DFT results

[PBEsol] Ge2 Nb1 Si2 Ti1 (No. 5), (100)-oriented surface, 8.6 Å film (remark: doubtful: it includes the strain energy of another functional's geometry): surface formation energy = 1.88 J/m2
[PET-OMAD-S (machine-learned potential)] Ga2 In1 P2 Sb1 (No. 156), (11-20)-oriented surface, 4.1 Å film: surface formation energy = 0.43 J/m2
[PBE+D3(BJ)] Cd3ZnCl8 (C2/m), sheet, 1 layer: ionization energy = 7.90 eV
[r2SCAN] tin monocarbide (No. 186), neutral tin-site vacancy (site 2 of 2), 32-atom cell: calculated occupied-unoccupied gap = 0.000 eV
[PBE] SiGe (Pmma), (100) surface, 15.8 Å film, hydrogen-capped: E_vac − E_CBM = 3.66 eV
[PBEsol] PbSb2O6-type CaSb2O6 (P-31m): unit-cell parameter a = 5.277 Å, lattice constant c = 5.020 Å, density ρ = 5.206 g/cm^3, mean nearest-neighbour (NN) spacing = 2.051 Å, shortest interatomic distance = 2.008 Å; vs expt.: a = 5.23, c = 5.02 Å (PbSb2O6 type)
[HSE06@PBE] ordered Sn₀.₅Si₀.₅O₂ (No. 141), (110)-oriented surface, 4.6 Å film: ionization energy = 9.15 eV
[LDA] Al2 As2 O7 Rb2 (No. 44), nitrogen incorporated on the oxygen sublattice (3-fold site), 14.3% N: total spin magnetic moment of the cell = 1 μB
[MACE-MPA-0 (machine-learned potential)] Ge1 Si11 (No. 5), neutral hydrogen interstitial, 36-atom cell, Si-rich: formation energy E_f = 1.09 eV
[PBE] ordered InP₀.₂As₀.₈ (No. 160), (11-20)-oriented surface, 6.5 Å film: mean nearest-neighbour (NN) spacing = 2.637 Å, film thickness t from the outermost nuclear positions = 4.896 Å, shortest interatomic distance = 2.544 Å
[vdW-DF2] WMoSSe3 (P3m1), Te substituting for Se (site 1 of 3), 1 in 12 (remark: doubtful: it includes the strain energy of another functional's geometry): energy of substitution = 0.86 eV
[MACE-MPA-0+D3(BJ) (machine-learned potential)] In6 S1 Se5 (No. 8), neutral selenium-site vacancy (site 3 of 5), 36-atom cell, from the pure elements: formation energy E_f = 2.32 eV
[HSE06@PBE] rutile SnO2 (P42/mnm), (100) surface, 12.1 Å film: calculated band-gap energy = 2.99 eV; vs expt.: SnO2 (P42/mnm): band gap = 3.6 eV (n-type)
[MACE-MPA-0+D3(BJ) (machine-learned potential)] In2SeS (P63mc): enthalpy of formation = -0.55 eV per atom
[vdW-DF] Fe1 Li1 P1 (No. 129), manganese incorporated on the iron sublattice, 1 in 8: DOS within ~0.4 eV of EF = 0.529 states/eV per atom, spin polarization ratio near the Fermi energy = -13.38 %, total spin magnetic moment of the cell = 1.752 μB, largest on-site spin moment = 1.365 μB
[PBE] Co1 Re3 (No. 194), (10-10)-oriented surface, 4.6 Å film: DOS within ~0.2 eV of EF = 1.097 states/eV per atom
[PET-OMat-S (machine-learned potential)] Bi1 Sb3 Te6, neutral antimony-site vacancy (site 3 of 3) in a sheet, 20-atom cell, from the pure elements: formation energy E_f = 1.46 eV
[PBEsol] tantalum(V) oxide (No. 65), (010)-oriented surface, 13.0 Å film: ionization energy = 5.64 eV
[PBE] Al1 Ga3 N3 P1 (No. 156), silicon incorporated on the gallium sublattice (site 1 of 3), 16.7% Si: DOS within ~0.4 eV of EF = 0.125 states/eV per atom
[revTPSS] Ga2AlAsSb2 (Imm2): calculated band-gap energy = 0.31 eV
[PBE+D3(BJ)] HfZrSe4 (P21/m), sheet, 1 layer: calculated direct band gap = 0.411 eV
[PBE] C1 In2 S1 (No. 160), (11-20)-oriented surface, 7.7 Å film: E_vac − E_CBM = 4.37 eV
[PBE] Ga1 Hg2 Pb2 Pt1 (No. 166): cell volume per atom = 26.4 A^3/atom
[LDA] TaNi3 (Pmmn): DOS within ~0.2 eV of EF = 0.624 states/eV per atom